First-principles data

With DFT-LDA, we obtain for the (100) surface of ScAlO3 perovskite (Pnma) (10.4 Å film) a valence band maximum below the vacuum level of 6.80 eV.